Compound  Space group  Functional  Magnetization M [Bohr magnetons per atom]
Hf₄Cd₅Mg₃O₁₆  C2  r2SCAN+rVV10  0.00